Calculated properties

At the r2SCAN on r2SCAN+rVV10 geometries level, a surface Ru atom (bonded to H and 9 Ru, and to C of the adsorbate; level with the adsorbate-free surface's top heavy atom; one of 2 alike) beside intact adsorbed Ta(NMe2)5 on pristine Ru(0001) (coverage 0.99 per nm²) (remark: at best metastable, as a reacted form is lower) shows a Bader charge of Ru (ground state) of 0.01 e and a Bader charge of Ru (with the core hole, counting its charge) of -0.27 e.
At the r2SCAN on r2SCAN+rVV10 geometries level, a surface Ru atom (bonded to 6 Al and 4 Ru, and to C of the adsorbate; level with the adsorbate-free surface's top heavy atom; one of 2 alike) beside reacted CF (split into C (on Al and Ru) and F (on Al and Ru)) on clean RuAl(110) slab (coverage 1.00 per nm²) (remark: other products may be lower) shows a Bader charge of Ru (ground state) of -1.27 e and a Bader charge of Ru (with the core hole, counting its charge) of -1.25 e.